{"compound": "omega-iron", "method": "revTPSS", "density of states within about 0.2 eV of the Fermi energy [states/eV per atom]": 0.994, "average vF [10⁵ m/s]": 2.951, "spin polarisation near the Fermi level [%]": -43.12, "maximum atom-resolved spin moment [Bohr magnetons]": 2.559, "experiment": "Fe (γ (fcc), Fm-3m): ordered moment 0.7 μB (for Fe, approximate, metastable γ-Fe at low temperature)"}